We ran DFT (PBEsol) on CuNi in Cmmm, #65 and found that its mean Fermi speed is 3.339 10⁵ m/s. We ran DFT (PBEsol) on Au3Sn in Pm-3m (remark: doubtful) and found that its mean Fermi speed is 8.593 10⁵ m/s, its polycrystalline shear wave velocity is 0.600 km/s and its elastic Debye temperature θ_D is 77.14 K. When hcp Ni ([1-100] axis strained uniaxially by +1.6%) is calculated with DFT (r2SCAN) (remark: doubtful), the mean Fermi speed is 2.485 10⁵ m/s. We ran revPBE on L12 AuCu3 in Pm-3m, #221 (remark: doubtful) and found that its mean Fermi speed is 8.602 10⁵ m/s. We ran DFT (PBE) on Heusler Co2FeIn and found that its mean Fermi speed is 5.567 10⁵ m/s and its maximum local spin moment is 2.862 μ_B. When Al2PdAu in Fm-3m (on the lattice of Li2PdAu) is calculated with r²SCAN+rVV10 (remark: doubtful), the mean Fermi speed is 13.38 10⁵ m/s. When sc As is calculated with AM05 (remark: doubtful), the mean Fermi speed is 15.77 10⁵ m/s. We ran revPBE on BGaNSb in Pmm2, #25 (remark: doubtful) and found that its mean Fermi speed is 8.058 10⁵ m/s. Measurements on SiTi (Pnma) find a Young's modulus of 214.84 GPa. We ran DFT (PBE) on SiTi in P63/mmc, #194 and found that its mean Fermi speed is 3.050 10⁵ m/s, its E − E(Cmmm) is 153.2 meV/atom, its shear modulus (VRH average) is 39.50 GPa and its Hill-averaged Young's modulus is 105.5 GPa. We ran revPBE on GeSi in Fm-3m, #225 (fixed SiSn cell) (remark: doubtful) and found that its mean Fermi speed is 13.03 10⁵ m/s. We ran PBEsol+D3(BJ)-ATM on CdMg2Tl in F-43m, #216 (remark: doubtful) and found that its mean Fermi speed is 11.96 10⁵ m/s. We ran DFT (PBE) on AsErLaP in R3m, #160 ([0001] axis strained uniaxially by +1.5%) and found that its mean Fermi speed is 1.207 10⁵ m/s, its maximum local spin moment is 2.725 μ_B, its strain energy per atom is 1.434 meV/atom and its σ (uniaxial, tension positive) is 1.173 GPa.